First-principles data

Mg grain-boundary diffusion in fcc Cu along the Σ5 (210)[001] symmetric tilt boundary by r2SCAN (remark: this method missed its lab check) → E<sub>seg</sub> relative to the most stable bulk Cu site (negative = bound) -0.70 eV